First-principles data

Crystal, Symmetry, System, Method, Surface formation energy [J m⁻²]
NaErCl4, P2/c, (11-1) surface, r²SCAN, 0.2